* tetragonal Ga2BiAs (No. 122), gap: HSE06: r2SCAN+rVV10, with independent particles film thickness required to reach an optical density of 3 at 193 nm 47 nm, optical constant n of the film at a wavelength of 193 nm 0.99, Im(ñ) of the film at 193 nm 2.38
* tetragonal Sr2CuCoN2 (No. 136), gap: HSE06: r2SCAN, with independent particles film thickness required to reach an optical density of 3 at 193 nm 111 nm, optical constant n of the film at a wavelength of 193 nm 1.48, Im(ñ) of the film at 193 nm 0.97
* cubic ScFeCo2 (No. 225), gap: HSE06: r2SCAN, with independent particles film thickness required to reach an optical density of 3 at 193 nm 54 nm, optical constant n of the film at a wavelength of 193 nm 0.80, Im(ñ) of the film at 193 nm 2.12
* tetragonal PrAsSe (No. 129), gap: HSE06: r2SCAN+rVV10, with independent particles film thickness required to reach an optical density of 3 at 193 nm 44 nm, optical constant n of the film at a wavelength of 193 nm 1.65, Im(ñ) of the film at 193 nm 2.42